{"formula": "cubic Y3CBi", "sg": "Pm-3m, cubic", "xc": "r2SCAN+rVV10", "volumetric mass density [g cm⁻³]": 6.89, "E_compound − E_competing phases [meV atom⁻¹]": 18, "crystal binding energy relative to isolated atoms [eV per atom]": 5.37, "density of states at the Fermi level [per eV per atom]": 0.57}
{"formula": "monoclinic OsTh3Te2", "sg": "C2/m, monoclinic", "xc": "DFT-HSE06", "volumetric mass density [g cm⁻³]": 10.27, "E_compound − E_competing phases [meV atom⁻¹]": -42}